{"formula": "hydrolytic cleavage of the germanium–silicon bond of the SiGe model compound GeH3-SiH3 facilitated by aqueous NH3", "case": "1 M etchant, +3 explicit H2O, direct reaction, no adduct formed", "xc": "ωB97M-V/C-PCM//B3LYP-D4", "remark": "this method missed its lab check; no saddle was found, so a constrained structure stands in for it", "G_rel(TS1) for Ge-O formation, Ge-Si scission and H transfer (T = 25 °C, separated reactants = 0) [kJ/mol]": 156.6}
{"formula": "wet-etch step in which HF2⁻(aq) breaks the Ge-Ge bond of Ge(SiH3)2(OH)-GeH3 (cluster model of SiGe)", "case": "1 M etchant, +3 explicit H2O, direct reaction, no adduct formed", "xc": "LC-ωPBE-D3(BJ)/SMD//B3LYP-D4", "remark": "this method missed its lab check; the vibrations don't confirm a saddle", "TS1 Gibbs energy minus the sum of the isolated reactant Gibbs energies (Ge-F formation, Ge-Ge scission, T = 25 °C) [kJ/mol]": 147.3}
{"formula": "the aqueous cleavage of the Zn-O bond of Zn(OH)(H2O)2-OZn(OH)(H2O)2 (a cluster model of an oxide of In, Ga, Zn or Sn, such as IGZO or ITO) by HBr", "case": "3 further explicit waters, etchant at 1 mol/L, its parts already together, a path on which the metal first binds the new group", "xc": "LC-ωPBE-D3(BJ)/SMD//B3LYP-D4", "remark": "this method missed its lab check; includes the metal's uptake of water; the metal may hold too few waters; forms with a further bridge, which can be much lower, were left out", "ΔG‡(TS1) vs. separated reactants (Zn–Br formation, 25 °C) [kJ/mol]": -45.9}
{"formula": "Si–Si bond scission by HF2⁻ in water for the silicon model cluster SiF3–SiH(SiH3)2", "case": "1 M etchant, 3 more waters treated explicitly, associative channel", "xc": "ωB97M-V/SMD//B3LYP-D4", "remark": "this method missed its lab check; in ωB97M-V/SMD it lies below a neighboring minimum, so is no barrier from that side", "Gibbs free energy of the first transition state (Si-F bond formation and H transfer) relative to the separated reactants at 25 °C [kJ/mol]": 20.2}
{"formula": "the aqueous cleavage of the P-O bond of PH(O)(OCH2CH3)-OCH2CH3 by acid hydrolysis with H3O⁺", "case": "3 further explicit waters, etchant at 1 mol/L, associative path", "xc": "ωB97M-V/SMD//B3LYP-D4", "remark": "this method missed its lab check; probably too high, as the hydronium must stay beside the bond", "ΔG_TS1 vs. isolated reactants (P–O bond making plus 2 H transfers, T = 25 °C) [kJ/mol]": 116.1, "Gibbs free energy change from the separated reactants to the product complex at 25 °C [kJ/mol]": 23.2}
{"formula": "the aqueous cleavage of the Ge-O bond of Ge(GeH3)3-OGeH3 (a cluster model of germanium's native oxide) by acid hydrolysis with H3O⁺", "case": "3 further explicit waters, etchant at 1 mol/L, associative path", "xc": "ωB97M-V/SMD//B3LYP-D4", "remark": "this method missed its lab check; no saddle was found, so a constrained structure stands in for it", "ΔG‡(TS1) vs. separated reactants (Ge–O formation, 25 °C) [kJ/mol]": 29.4}
{"formula": "acid hydrolysis of the Si-O bond of Si(CH2OH)(OH)2-OSiH3 by H3O⁺ in water (cluster model of a low-k film or silane monolayer)", "case": "1 M etchant, 3 more waters treated explicitly, associative channel", "xc": "ωB97M-V/SMD//B3LYP-D4", "remark": "this method missed its lab check; in ωB97M-V/SMD it lies below a neighboring minimum, so is no barrier from that side; probably too high, as the hydronium must stay beside the bond", "ΔG_TS1 vs. isolated reactants (Si–O bond making plus 2 H transfers, T = 25 °C) [kJ/mol]": 77.3, "ΔG(separated reactants → TS2) for Si–O bond cleavage with transfer of hydrogen at 25 °C [kJ/mol]": 76.7}
{"formula": "aqueous PAA oxidation of the Si-C bond of Si(OH)2F-CH2SiH3, cluster model of SiC or SiCO", "case": "explicit solvation by 3 extra waters, 1 molar etchant, oxidation in more than one elementary step", "xc": "r2SCAN-D4/SMD//B3LYP-D4", "remark": "this method missed its lab check; in ωB97M-V/SMD it lies below a neighboring minimum, so is no barrier from that side", "Gibbs free energy of the first transition state (Si-O bond formation and H transfer) relative to the separated reactants at 25 °C [kJ/mol]": 50.1}